Computed values

With r2SCAN+rVV10, we obtain for the reaction Si-H + H2S → Si-SH + H2 of one molecule with one Si-H bond in a-SiCN:H (39 at.% H, Si36N22C28H54) (at one 1.49 Å bond picked for a low transition state, with the attacked Si bonded to 1 H, 2 N and 1 C, and the leaving H to 1 Si, with the molecule beside it, before it reacts) (remark: the glass is a bond-switching model) a net Bader charge of the silicon atom under attack of 2.89 e, a net Bader charge on the departing H of -0.69 e, a net Bader charge on the reacting molecule's S of 0.03 e and a Bader charge on the transferred H atom of -0.02 e.
With r2SCAN+rVV10, we obtain for the reaction Si-CH3 + H2 → Si-H + CH4 of one molecule with one Si-CH3 bond in methyl-terminated OSG (SiCOH) with Me/Si ≈ 0.67 (Si27C18O45H54 cell) (at one 1.83 Å bond picked as typical, with the attacked Si bonded to 3 O and 1 C, and the leaving C to 3 H and 1 Si at angles of 109°, 110° and 113° to the bond, before the molecule comes) (remark: the glass is a bond-switching model) a net Bader charge of the silicon atom under attack of 3.15 e and a net Bader charge on the departing C of -0.70 e.